DFT results

compound  symmetry  case  theory  remark  ⁹¹Zr isotropic hyperfine coupling constant [MHz]
monoclinic ZrO2  P21/c  interstitial N, charge 0, spin 1/2, about C1 symmetry, nucleus: Zr with 7 O at 2.08 to 2.32 Å and 1 N at 2.22 Å, 2.22 Å from the atom with the most spin  PBEsol on HSE06 geometries  this charge is never the stable one; the isotropic part is numerically unsure by about 3 MHz; the isotropic part lacks core polarization  5.82